RPA@r2SCAN gives hexagonal Na2Be2PAs [P-6m2] a formation energy of -0.58 eV per atom.
DFT (PBEsol) predicts that tetragonal ordered ZnSe0.4Te0.6 [I-4m2] has a formation energy of -0.49 eV per atom.
vdW-DF-cx predicts that monoclinic Ag2CdSiSe3Te [Cm] has a formation energy of -0.17 eV per atom.
BEEF-vdW gives tetragonal Li2HgS2 [I4/mmm] a formation energy of -0.80 eV per atom.
SG4 gives luzonite-type InGa3P4 [P-43m] a formation energy of -0.30 eV per atom.
LAK gives LiCd2InTe2Se2 [Fmm2] (remark: doubtful: it includes the strain energy of another functional's geometry) a formation energy of -0.81 eV per atom.
MS1 predicts that hexagonal Ti2MoAlC2 [P63mc] has a formation energy of -0.65 eV per atom.
hybrid DFT (HSE06) gives tetragonal SrAgGaGe2 [I-4m2] a formation energy of -0.33 eV per atom.
WC gives trigonal LuHfNbO6 [P-31c] (remark: doubtful: it includes the strain energy of another functional's geometry) a formation energy of -3.23 eV per atom.
MACE-MPA-0 (machine-learned potential) gives tetragonal Pb4ZnS3Se2 [I4mm] a formation energy of -0.49 eV per atom.
RPA@r2SCAN predicts that tetragonal NbPt4 [I4/m] has a formation energy of -0.56 eV per atom.
DFT (r2SCAN) gives tetragonal Li2YAlO4 [I-42m] a formation energy of -3.07 eV per atom.